Computed values

PET-OMat-S+D3(BJ) (machine-learned potential) gives a neutral Te vacancy (site 2 of 3) in Sb4SeTe5 (space group P-1) (30-atom cell, from the pure elements) a formation enthalpy of 1.38 eV.